DFT results

Compound; Space group; Case; Functional; Computed band gap [eV]
ZrTaAlC; No. 164; lattice parameters set to TiTaAlC values; GGA-PBEsol; 0.0